Calculated properties

Crystal & Symmetry & Functional & Average distance from Mo to its 6 nearest neighbors [Å] \\
\hline
strontium molybdenum ruthenium oxide Sr4MoRuO8 & #65 & GGA-PBE & 1.963 \\